Calculated properties

At the r²SCAN+rVV10 level, the band of the antisymmetric O-H stretch of hydrogen-bonded OH2 bonded to La (one mode per cell) at the reacting site before the step La-O-H* + HfCl4 → La-O-HfCl3* + HCl (earlier: LaCp3 binds at O-H and loses Cp as CpH, then H2O replaces the grafted group's Cp with OH, releasing CpH (twice)) on (101)-oriented alpha-cristobalite SiO2 with 4.9 Q3 Si-OH surface sites per nm² (1.6 nm² surface cell) (remark: such values missed their lab check in r2SCAN+rVV10; other bonds also changed, which the equation doesn't show) shows a ν̃_harm of 3675 1/cm and an ω_harm (D in place of H) of 2691 1/cm.